Task: estimate the r²SCAN+rVV10 result for a bilayer of WSSe (Se-W-S from the bottom) on MoSSe (S-Mo-Se from the bottom) sliding from AbA BcB to AbA CaC stacking (site letters run upward, cations lowercase and anions uppercase, layers constrained to equal in-plane lattice constants) (remark: not checked against measurements).
Answer: switchable P_2D (half the absolute change in vertical dipole per area) 0.316 pC/m, binding energy between AbA CaC-stacked layers 21.21 meV/Å², sliding energy barrier from AbA CaC stacking 13.35 meV per unit cell, activation energy per unit area for sliding away from the AbA CaC registry 1.472 meV/Å², sliding barrier (out of AbA BcB stacking) 12.52 meV per unit cell and maximum lateral restoring force per unit area for interlayer sliding out of AbA CaC stacking 394 MPa